Within r2SCAN+rVV10 with HSE06 band edges, a TbAsO4 (100) (I41/amd)/SnO2 (110) (P42/mnm) heterostructure (remark: 4f levels left out) is found to have a valence offset (film less substrate) of -0.335 eV and a conduction offset (film less substrate) of 2.81 eV.
Within r2SCAN+rVV10 with HSE06 band edges, a Li3NbO4 (110) (I-43m)/InP (110) (F-43m) heterostructure is found to have a valence offset (film less substrate) of -2.63 eV and a conduction offset (film less substrate) of 1.47 eV.
Within r2SCAN+rVV10 with HSE06 band edges, a LiCl (100) (Fm-3m)/RhF3 (01-12) (R-3c) heterostructure is found to have a valence offset (film less substrate) of 0.658 eV and a conduction offset (film less substrate) of 5.35 eV.
a ZnS (110) (F-43m)/Gd2Sn2O7 (110) (Fd-3m) heterostructure was studied in r2SCAN+rVV10 with HSE06 band edges (remark: 4f levels left out), where its valence offset (film less substrate) equals 1.60 eV and its conduction offset (film less substrate) equals 0.448 eV.
Within r2SCAN+rVV10 with HSE06 band edges, I-42d MgGeAs2(110) on Fm-3m Li2S(110), fit 2 is found to have a valence offset (film less substrate) of 2.04 eV and a conduction offset (film less substrate) of -0.770 eV.
a SiO2 (10-10) (P3221)/CuBS2 (101) (I-42d) heterostructure was studied in r2SCAN+rVV10 with HSE06 band edges, where its valence offset (film less substrate) equals -3.55 eV and its conduction offset (film less substrate) equals 1.58 eV.
Within r2SCAN+rVV10 with HSE06 band edges, a PbTiO3 (100) (P4mm)/KrF2 (101) (I4/mmm) heterostructure is found to have a valence offset (film less substrate) of 1.30 eV and a conduction offset (film less substrate) of -0.486 eV.
an AlAs (110) (F-43m)/WSe2 (0001) (P63/mmc) heterostructure, lattice match 2 was studied in r2SCAN+rVV10 with HSE06 band edges, where its valence offset (film less substrate) equals -0.679 eV and its conduction offset (film less substrate) equals -0.115 eV.
Within r2SCAN+rVV10 with HSE06 band edges, F-43m BeTe(110) on Pm-3m BaSnO3(110) is found to have a valence offset (film less substrate) of 2.17 eV and a conduction offset (film less substrate) of 1.97 eV.
a Zn3Mo2O9 (001) (P21/m)/Ge (111) (Fd-3m) heterostructure was studied in r2SCAN+rVV10 with HSE06 band edges, where its valence offset (film less substrate) equals -3.13 eV and its conduction offset (film less substrate) equals 0.603 eV.
a BaO (100) (Fm-3m)/SrH2 (001) (Pnma) heterostructure was studied in r2SCAN+rVV10 with HSE06 band edges, where its valence offset (film less substrate) equals 0.237 eV and its conduction offset (film less substrate) equals -0.747 eV.
a PbS (110) (Fm-3m)/Ag2SO4 (011) (Fddd) heterostructure, lattice match 2 was studied in r2SCAN+rVV10 with HSE06 band edges, where its valence offset (film less substrate) equals 1.58 eV and its conduction offset (film less substrate) equals -1.14 eV.